| Compound | Symmetry | System | Method | Remark | DOS within ~0.4 eV of EF [states/eV per atom] |
|---|---|---|---|---|---|
| ScRh6P4 | P-6, no. 174 | Pt atom occupying a Rh lattice site (11-fold site), 1 in 18 | LDA | - | 0.453 |
| CaLa9Y2 | P4/mmm | neutral Ca interstitial, 24-atom cell | PBEsol | - | 1.280 |
| Nb2SC MAX phase | - | - | r²SCAN | - | 0.425 |
| ScIrO4 | P21/c, no. 14 | - | optB86b-vdW | - | 0.588 |
| TaRh2Ni | P4/mmm, no. 123 | - | optPBE-vdW | - | 0.682 |
| Y2Rh3PdGa4 | C222, no. 21 | Zr atom occupying an Y lattice site, 1 in 6 | PBEsol | - | 0.557 |
| fcc gold | - | substitutional Ru atom, 1 in 27 | r²SCAN | - | 0.417 |
| Mg2Ga5 | I4/mmm, no. 139 | neutral Ga on the Mg site, 28-atom cell | PBEsol | doubtful | 0.284 |